Computed values

Q: What does transition-state theory on r2SCAN+rVV10 give for the reaction P(SiH3)3(g) → P(SiH3)2* + SiH3* (dissociative adsorption) at two bonded surface atoms (bare Si and bare Si) on otherwise H-saturated Si(110) (1.25 nm² cell) (remark: this method missed its lab check on barriers)?
A: The common logarithm of the rate constant in s⁻¹ for the adsorbed reactant to cross the barrier at 400 °C is 12.1, the common logarithm of the rate constant in s⁻¹ for the adsorbed reactant to cross the barrier at 600 °C is 12.2, the common logarithm of the rate constant in s⁻¹ for the adsorbed reactant to cross the barrier at 800 °C is 12.3 and the common logarithm of the rate constant in s⁻¹ for the adsorbed reactant to cross the barrier at 1000 °C is 12.4.